## Ti₂AlN in P6₃/mmc, Cuᵢ migration
RPBE on r2SCAN geometries results
remark: not checked against measurements
barrier to migration parallel to the (001) plane: 0.54 eV
E_m (3D), upper bound: 5.99 eV
solution energy at the highest saddle point, relative to bulk Cu: 1.72 eV

## hydroxylated ZrO₂(-111) in the monoclinic phase, with 4.5 bridging OH/nm², tricarbonyl(trimethylenemethane)ruthenium adsorbed on a full inhibitor layer of bis(dimethylamino)dimethylsilane (bound by SiMe2(NMe2)2 + H* → SiC4H12N* + C2H7N; 2.3 per nm²), lateral cell area: 1.33 nm²
optB88-vdW//r2SCAN+rVV10 results
remark: not checked against measurements; the reference layer relaxed to a lower form
ΔE_ads for the molecularly adsorbed state (negative = stable): -0.50 eV

## gas-phase electron-impact dissociative ionization Ru(C₆H₆) + e⁻ → C₆H₆⁺ + Ru + 2e⁻
PBE0-D3(BJ)//ωB97X-D3(BJ) results
remark: not checked against measurements; an atom's spin-orbit lowering may be too small
thermodynamic energy threshold E_thr at 0 K: 10.83 eV

## In-Ga-O in the amorphous phase (In:Ga at. ratio 1:1), In atom (bonded to 5 O; 3.91 Å from the defect) at an O vacancy (charge 0; the missing O was bonded to 4 In; nearest metals In at 1.7 Å, In at 2.1 Å, In at 2.5 Å, In at 2.6 Å and Ga at 3.8 Å)
LAK on r2SCAN geometries results
remark: such values missed their lab check, which had only other elements; a learned potential made the glass; includes a lasting rearrangement of the glass
¹¹⁵In quadrupole coupling C_Q (eQV_zz/h): -257 MHz

## bilayer ZrSe₂ (antiparallel, AbC AcB stacking), -4% in-plane biaxial strain, sites labeled bottom to top, uppercase for anions and lowercase for cations
rev-vdW-DF2 results
remark: not checked against measurements; rough, as the gap is nearly or fully closed; sensitive to the choice of valence shells
interlayer gap Δz between the interfacial atomic planes: 3.053 Å

## single-layer WSe₂ capped with one H-MoSTe layer (Te-Mo-S, S outermost) in AbA-BaB stacking order, sites labeled bottom to top, uppercase for anions and lowercase for cations, strained to the same lattice parameter
LDA results
remark: not checked against measurements
interlayer gap Δz between the interfacial atomic planes: 3.213 Å
change in electrostatic potential from the bottom vacuum to the top vacuum: -1328.1 mV
ω_shear (rigid layers): 20.9 1/cm
LB mode frequency (rigid-layer approximation): 29.8 1/cm

## MoSi₂ in I4/mmm, substitutional vanadium on the silicon site
r2SCAN + defect scattering theory results
remark: not checked against measurements; only the initial slope, as a whole at.% may add far less; may not be converged with the cell's size
isotropic average of the dilute-limit defect resistivity per at.%: 40.0 μΩ cm per at.%
dρ_0,a/dc (c → 0): 44.8 μΩ cm per at.%
dilute-limit defect resistivity per at.% for current along c: 30.6 μΩ cm per at.%

## In–As bond cleavage in In(OH)₂(H₂O)-AsH₂ (a cluster model of InAs) by HCl in aqueous solution, 3 extra explicit H2O, [preassociated etchant] = 1 M, via initial coordination of the entering group to the metal
ωB97M-V/C-PCM//B3LYP-D4 results
remark: this method missed its lab check; the metal has fewer neighbors than in many solids, so may react far more easily than its film; the metal may hold too few waters; ωB97M-V's barriers on metals are below measured ones
ΔG‡(25 °C, largest rise from reactants or any earlier minimum): 118.5 kJ/mol
log10 of the Eyring rate constant per bond (s⁻¹) at 25 °C and 1 M preassociated etchant: -8.0

## bare Ru(0001), reaction Hf(MeCp)2Me(OMe) → Hf(MeCp)2(OMe)* + Me* (Hf(MeCp)2Me(OMe) = methoxo(methyl)bis(methylcyclopentadienyl)hafnium) at a full inhibitor layer of acetic acid (bound by AcOH → C2H3O2* + ½ H2; 7.6 per nm²), 1.57 nm² cell, gas at 10 Pa
transition-state theory on r2SCAN+rVV10 results
remark: not checked against measurements; a surface atom is drawn up, over an unknown barrier; from a constrained structure, not a true saddle; the final products' energy is unknown; with estimated vibrations
log10 of net reaction events per site per second at 150 °C, disregarding competing reactions: -62.1
log10 of net reaction events per site per second at 250 °C, disregarding competing reactions: -51.1
log10 of net reaction events per site per second at 350 °C, disregarding competing reactions: -43.6

## aqueous [SnF4(OH)2]²⁻, octahedral, singlet
ωB97M-V/SMD//B3LYP-D4 with 12 explicit outer waters results
total IAO charge of the explicit outer hydration shell: -0.45 e

## CH₂CCH₂ on Ir(111)
RPBE//rev-vdW-DF2 results
remark: the same calculation in rev-vdW-DF2 missed its lab check on binding energies
free energy of adsorption with harmonic vibrational contributions at 200 °C and 10 Pa: -0.20 eV
free energy of adsorption with harmonic vibrational contributions at 300 °C and 10 Pa: 0.07 eV
free energy of adsorption with harmonic vibrational contributions at 400 °C and 10 Pa: 0.35 eV

## Cu (111), bare, reaction Hf(NMe2)4 → C8H23HfN4* + H* (by C-H scission; Hf(NMe2)4 = tetrakis(dimethylamido)hafnium) at a full inhibitor layer of methanesulfonic acid (bound by MeSO3H → CH3SO3* + ½ H2; 5.4 per nm²), lateral cell area: 1.48 nm²
rev-vdW-DF2//r2SCAN+rVV10 results
remark: not checked against measurements; an inhibitor lifts off the surface, over an unknown barrier; an unconfirmed saddle; includes a rearrangement of the surface; the inhibitors move aside, over an unknown barrier; the reference layer relaxed to a lower form
energy of the transition state with respect to the separated reactants: 0.36 eV
E_a from the adsorbed state: 0.90 eV

## one Zr atom on suspended graphene with a H-saturated double vacancy, each of its 4 edge atoms bearing one H
rev-vdW-DF2 on r2SCAN+rVV10 geometries results
remark: the same calculation in r2SCAN+rVV10 missed its lab check; a lower state that displaces an atom of the sheet isn't counted
−ΔE_ads at the most stable site, relative to the free atom: 3.91 eV
energy relative to an adatom on the pristine sheet at its deepest site: -1.76 eV

## transition state of the gas-phase reaction Si(CH3)2(N(CH3)2)2 + SiF(OSiH3)3 → SiF(CH3)2(N(CH3)2) + Si(OSiH3)3(N(CH3)2), singlet path; second reactant: a molecular model of a fluoride; surface modeled: silica
ωB97X-D3(BJ) results
distance between the Si and N atoms of the bond being made: 1.78 Å
Mayer bond order of the forming Si-N bond: 0.94

## Si(111), with one H on each top Si atom, etch step (*Si)3Si• + CH2F2(g) → (*Si)3SiF + CH2F(g) (the dangling bond taking F from CH2F2), 1.15 nm² cell
rev-vdW-DF2//r2SCAN+rVV10 results
remark: not checked against measurements
energy change on adsorption of the intact reactant (negative if bound): -0.17 eV
E(separated products) − E(separated reactants): -0.50 eV
reaction energy ΔE_r (free reactants to adsorbed products, desorption excluded): -0.64 eV
desorption energy E_des of the volatile product: 0.14 eV

## reaction Ni(EtCp)2* → Ni(EtCp)* + (EtCp)* on Ni-terminated δ-Ni2Si(100) (axes b < a < c)
harmonic transition-state theory on r2SCAN+rVV10//rev-vdW-DF2 results
remark: the same calculation in rev-vdW-DF2 missed its lab check on barriers; the path may rise further; only an estimate, as no saddle converged
log10 of the rate constant of the forward reaction in s⁻¹ at 200 °C: 5.5
log10 of the rate constant of the forward reaction in s⁻¹ at 300 °C: 6.7
log10 of the rate constant of the forward reaction in s⁻¹ at 400 °C: 7.5
lg(k_rev/s⁻¹) at 300 °C, site-normalised, unit coverages: -17.4
log10 of the reaction probability per incident gas molecule at 300 °C: 0.0

## SiCl4 adsorbed on diamond(111), with one H on each top C atom, coverage 1.14 per nm², intact
RPBE-D3//r2SCAN+rVV10 results
remark: not checked against measurements
adsorption energy (negative if bound): -0.32 eV

## amorphous Al₂O₃ with 7.2 OH/nm², reaction O-H* + SiMe(NMe2)3 → O-SiMe(NMe2)2* + HNMe2 (SiMe(NMe2)3 = tris(dimethylamino)(methyl)silane), at a gas pressure of 10 Pa, in a 1.11 nm² simulation cell
transition-state theory on optB88-vdW//r2SCAN+rVV10 results
remark: r2SCAN+rVV10 missed its lab check on sticking probabilities; a higher saddle may lie on the way; one patch of a glass that a learned potential made; the slab has a lower form
Arrhenius E_a of the reaction from the adsorbed state at 250 °C: 0.62 eV
log10 of the rate constant from the adsorbed state in s⁻¹ at 250 °C: 5.7
log10 of the reaction probability per impingement at T = 250 °C: -6.4

## Zn substituting for one Rh atom at a depth of 3.7 Å in Rh(100)
rev-vdW-DF2 results
Zn z-coordinate relative to the top atoms of the clean slab (positive towards vacuum): -3.75 Å
Δr(Zn) relative to the lattice site: 0.02 Å
shortest d(Zn–Rh): 2.70 Å
Bader charge of the zinc atom: 0.44 e
maximum host-atom displacement: 0.02 Å

## an isolated pair of neutral Ge and Rh atoms, lowest electronic state found
scalar-relativistic r2SCAN results
energy of the highest occupied orbital at an internuclear distance of 0.3 Å: -1.03 eV
energy of the highest occupied orbital at an internuclear distance of 0.35 Å: -5.54 eV
energy of the highest occupied orbital at an internuclear distance of 0.4 Å: -6.21 eV
energy of the highest occupied orbital at an internuclear distance of 0.45 Å: -5.21 eV
energy of the highest occupied orbital at an internuclear distance of 0.5 Å: -4.90 eV
energy of the highest occupied orbital at an internuclear distance of 0.6 Å: -3.61 eV

## gaseous PF2Br⁻, doublet, anion of: bromodifluorophosphine
ωB97X-D3(BJ) results
minimum P–F distance between central atom and ligand: 1.606 Å
longest center-to-ligand P–F distance: 1.670 Å
distance between the phosphorus and bromine atoms: 2.849 Å
smallest Br–P–F bond angle: 86 degrees
largest Br–P–F bond angle: 178 degrees
bond angle ∠(F–P–F): 92 degrees

## [B(HPO₄)(OH)₂]⁻ in aqueous solution, trigonal planar, singlet, ligand bound by 1 phosphoryl O, protonated at phosphoryl O; ligand, in any protonation state: phosphate
ωB97M-V/SMD//B3LYP-D4 with no outer waters results
Wiberg bond order from B to the ligand's phosphoryl O: 0.92
minimum B–OH Wiberg bond order: 1.01
greatest Wiberg bond index from B to a hydroxido ligand: 1.03

## charge-compensated Eu-doped tetragonal HfO₂ (P42/nmc) with Eu on 6.25% of cation sites and vacancies on 1.56% of O sites, fully relaxed Hf₃₀Eu₂O₆₃ supercell, one special quasi-random structure
HSE06 results
remark: not checked against measurements; the tetragonal cell is distorted, and is tetragonal only on average; 4f levels left out
computed energy gap (counting any defect levels): 6.12 eV

## vacancy-compensated Ca-doped Pca2₁ ZrO₂, Ca on 3.12% of cation sites and vacancies on 1.56% of O sites, epitaxially strained to the (001) plane of the polar phase at 0% biaxial strain, in its own lowest-energy orientation, single Zr₃₁CaO₆₃ SQS
r2SCAN results
remark: not checked against measurements
pseudocubic lattice parameter, shortest axis: 5.076 Å
intermediate pseudocubic lattice constant: 5.117 Å
pseudocubic long-axis length: 5.288 Å